ferroelectric lithium niobate, point defect S_O, 1 in 24; DFT-HSE06 (remark: doubtful: the cell isn't fully relaxed); substitutional energy 4.13 eV
Na2TcI6 (R-3); MACE-MPA-0 (machine-learned potential) (remark: doubtful: it includes the strain energy of another functional's geometry); ΔHf -0.74 eV atom⁻¹
CaTaIr (P4/nmm), (101)-oriented surface, 15.0 Å film; vdW-DF-C09; computed band gap Eg 0.00 eV
La2PTe (R3m), neutral Te interstitial, 28-atom cell; DFT-r2SCAN; density of states within about 0.4 eV of the Fermi energy 0.421 states/eV per atom
RhPtCoAl3 (P4mm); SevenNet-0 (machine-learned potential); cell volume per atom 13.3 Å³/atom
Ba3SiCl2 (Immm), (100) surface, 9.4 Å film; HSEsol; computed minimum vertical band gap 0.310 eV
KSnFI2 (P21/m), sheet, 1 layer; SevenNet-0+D3(BJ) (machine-learned potential); energy of cleavage 0.27 J/m2
Hf2C (Fd-3m), (001)-oriented surface, 13.8 Å film; DFT-r2SCAN; E_vac − EF 3.65 eV
CoPtCu2 (P4mm); DFT-r2SCAN; lowest zone-center optical phonon frequency (negative if imaginary) 107.0 cm-1
GeSbTe3 (R-3); HSE06+D3; computed minimum vertical band gap 0.630 eV
Hf5Ti2C7 (P-1), point defect P_C (site 2 of 4), 1 in 14; DFT-r2SCAN; substitutional energy 0.90 eV
SrPdIn4 (P21/m), point defect Ca_Sr, 1 in 4; DFT-r2SCAN; a-axis lattice constant 4.552 Å; b-axis lattice constant 7.572 Å; lattice parameter c 8.806 Å; average bond length at the dopant site (17 nearest neighbors) 3.599 Å; change in average atomic volume -1.093 %
D019 Ni3In, (0001)-oriented surface, 10.4 Å film; DFT (LDA); E_vac − EF 5.04 eV
Au2AgTe4 (C2/c); DFT-PBEsol; density of states within about 0.4 eV of the Fermi energy 0.407 states/eV per atom
BaPdGeSi2 (I4mm), (100)-oriented surface, 4.4 Å film; DFT-r2SCAN; computed band gap Eg 0.00 eV
Nb3Au2 (I4/mmm), Fe substituting for Au, 1 in 10; DFT-PBEsol; a-axis lattice constant 3.356 Å; lattice parameter c 15.15 Å; average bond length at the dopant site (14 nearest neighbors) 2.961 Å; change in average atomic volume -1.111 %
ScCu4P2 (R-3m); r²SCAN+rVV10; computed band gap Eg 0.00 eV
Fe6Co5NiPt2 (Amm2); EV93; density of states within about 0.4 eV of the Fermi energy 0.818 states/eV per atom; spin polarisation in the vicinity of the Fermi level -62.38 %; largest local magnetic moment (spin contribution) 2.826 μB
TiTaMo4 (Cmmm), neutral point defect Va_Ti, 36-atom cell; DFT-HSE06; density of states within about 0.4 eV of the Fermi energy 0.587 states/eV per atom
chalcopyrite copper gallium sulfide, point defect Fe_Cu, 1 in 8; DD-PBE0; computed widest DOS gap near the Fermi level EF 1.055 eV; computed occupied-unoccupied gap 1.055 eV; total magnetization of the cell 3 μB; largest local magnetic moment (spin contribution) 2.663 μB [measured: undoped CuGaS2 (chalcopyrite, I-42d): band gap = 2.49 eV (direct)]
cubic BaSnO3 (Pm-3m), Rh substituting for Sn, 1 in 8; DFT-HSE06 (remark: doubtful); computed widest DOS gap near the Fermi level EF 1.705 eV [measured: undoped BaSnO3 (Pm-3m): band gap = 3.0 eV]
NiPdSn8 (C222); BEEF-vdW; density of states within about 0.4 eV of the Fermi energy 0.444 states/eV per atom; mixing enthalpy with respect to Ccce PdSn4 and Ccce NiSn4 -1.060 meV per atom
HgAl2Ga2Sb4Te (Pm); DFT-PBEsol (remark: doubtful: the gap is so narrow that the bands may be inverted); directionally averaged hole effective mass (harmonic mean) 0.075 mₑ
zircon-type ScVO4 (I41/amd), (110) surface, 7.2 Å film; vdW-DF3-opt2 (remark: doubtful: it includes the strain energy of another functional's geometry); surface formation energy 0.95 J/m2
Cu2InBi2Se2O4 (I4/mmm), point defect Ge_In, 1 in 4; DFT-HSE06; density of states within about 0.4 eV of the Fermi energy 0.174 states/eV per atom
Sc2SbS (R3m), (11-20)-oriented surface, 9.3 Å film; HSEsol; density of states within about 0.2 eV of the Fermi energy 0.184 states/eV per atom
Sr4ZnCdGe4O2S12 (P-4); DD-PBE0; computed band gap Eg 4.18 eV
Sc2RuPd (P4/mmm); DFT-PBEsol; ΘD (elastic) 378.5 K
SrIrRh2Ga4 (R-3m), (10-10)-oriented surface, 6.1 Å film; HISS; density of states within about 0.2 eV of the Fermi energy 0.400 states/eV per atom
Sc3As2S, film with its surfaces parallel to the (010) planes, about 8 Å thick, with Al for the outermost Sc; DFT-PBEsol; mean nearest-neighbour distance 2.576 Å; out-of-plane distance between the outermost atoms 5.622 Å; distance from a substituent to the closest unsubstituted atom of the slab 2.499 Å
La4InTe3 (I4/mmm), (100)-oriented surface, 12.8 Å film; DFT-HSE06; computed band gap Eg 0.00 eV
anti-ThCr2Si2-type Gd2BiO2, (100)-oriented surface, 3.9 Å film; DFT-PBEsol; magnetic moment 2.86 μ_B/atom